O vacancy near the SiO<sub>2</sub>/strained-Si<sub>0.5</sub>Ge<sub>0.5</sub>(001) interface, strain set by Si, 1.8 Å from interface 1 in a-SiO<sub>2</sub>, coordinated by 2 Si by r²SCAN (remark: one site in one model; shallow levels aren't counted) → stable charge across the gap of Si0.5Ge0.5 0.00 e